Simulation summary

PBEsol ΔSCF on r2SCAN+rVV10 geometries predicts that a surface Mo atom (bonded to H and 10 Mo, and to C of the adsorbate; level with the adsorbate-free surface's top heavy atom; one of 2 alike) beside the adsorbed product of the step Pt(MeCp)Me3 → Pt(MeCp)Me2* + Me* on clean Mo(110) surface (θ = 0.89 nm⁻²) (remark: its lab check passed, but had no case like this; the product may have lower forms) has a Mo 3d5/2 core-level binding energy (CLBE, Fermi-level reference, aligned to one measured peak) of 227.76 eV and a Mo 3d5/2 binding energy shift relative to the substrate peak of -0.14 eV.